Computed values

When SiBrCl adsorbed on Si-terminated ZrSi2(021) (axes c < a < b) is calculated with rev-vdW-DF2 (remark: some starts fell apart, so it may be short-lived), the shortest bond from adsorbate Si to surface Si is 2.40 Å, the minimum adsorbate–surface Si–Zr distance is 3.29 Å, the internal Cl-Si bond length of the adsorbate is 2.10 Å and the internal Si-Br bond length of the adsorbate is 2.29 Å. When SiICH3 adsorbed on Si-terminated tetragonal MoSi2(112) is calculated with rev-vdW-DF2, the shortest bond from adsorbate Si to surface Si is 2.28 Å, the minimum adsorbate–surface Si–Mo distance is 2.57 Å, the internal C-H bond length of the adsorbate is 1.10 Å, the internal C-Si bond length of the adsorbate is 1.88 Å and the internal Si-I bond length of the adsorbate is 2.53 Å. We ran rev-vdW-DF2 on SiClI2 adsorbed on the (111) facet of NiSi2 with Si as the terminating layer and found that its shortest bond from adsorbate Si to surface Si is 2.36 Å, its internal Cl-Si bond length of the adsorbate is 2.08 Å and its internal Si-I bond length of the adsorbate is 2.48 Å. When atomic Si adsorbed on Ni/Si-terminated NiSi(111) is calculated with rev-vdW-DF2, the shortest bond from adsorbate Si to surface Si is 2.36 Å and the minimum adsorbate–surface Si–Ni distance is 2.54 Å. We ran rev-vdW-DF2 on SiBr adsorbed on the (10-12) facet of NbSi2 with Si as the terminating layer and found that its shortest bond from adsorbate Si to surface Si is 2.40 Å, its minimum adsorbate–surface Si–Nb distance is 2.66 Å and its internal Si-Br bond length of the adsorbate is 2.25 Å. When cyclo[CH(Si)CHCHCHCH] adsorbate on the Si-terminated (112) facet of tetragonal WSi2 is calculated with rev-vdW-DF2 (remark: some starts fell apart, so it may be short-lived), the shortest bond from adsorbate Si to surface Si is 2.31 Å, the minimum adsorbate–surface Si–W distance is 2.50 Å, the minimum adsorbate–surface C–Si distance is 1.93 Å, the internal Si-C bond length of the adsorbate is 1.98 Å and the max. C-C bond length (adsorbate) is 1.56 Å. We ran rev-vdW-DF2 on SiF3* on Si-terminated TiSi2(021) (C49 phase, cell with a < c < b) and found that its shortest bond from adsorbate Si to surface Si is 2.33 Å and its max. F-Si bond length (adsorbate) is 1.61 Å. When SiCl2F adsorbate on PtSi(011) with Si termination, indexed with axes b < a < c is calculated with rev-vdW-DF2, the shortest bond from adsorbate Si to surface Si is 2.34 Å, the internal F-Si bond length of the adsorbate is 1.60 Å and the max. Si-Cl bond length (adsorbate) is 2.06 Å. When SiH3 on Ru(0001) with 11.8 preadsorbed Si atoms per nm² (1.02 nm² surface supercell) is calculated with rev-vdW-DF2 (remark: the surface itself rearranges; the layer rearranges into a lower form than its reference), the shortest bond from adsorbate Si to surface Si is 2.35 Å and the max. Si-H bond length (adsorbate) is 1.50 Å. When SiH3 adsorbed on Si(100)-(2×1), with one H on each dimer atom (coverage 0.85 per nm², intact) is calculated with r²SCAN+rVV10 (remark: a bond of the surface opens), the shortest adsorbate Si–surface Si bond length is 2.35 Å and the maximum adsorption-induced Si–H bond length change is 0.009 Å.